Task: estimate the DFT-r2SCAN result for an O atom (bonded to 3 Ga; 2.70 Å from the defect) at an O vacancy (charge 0; the missing O was bonded to 3 Ga; nearest metals Ga at 1.4 Å, Ga at 1.6 Å, Ga at 2.6 Å, Ga at 3.3 Å and Ga at 3.3 Å) in amorphous Ga-Zn oxide (Ga:Zn = 5:1) (remark: such values missed their lab check; a learned potential made the glass; includes a lasting rearrangement of the glass).
Answer: quadrupole coupling C_Q of ¹⁷O 3.84 MHz and field-gradient asymmetry η 0.63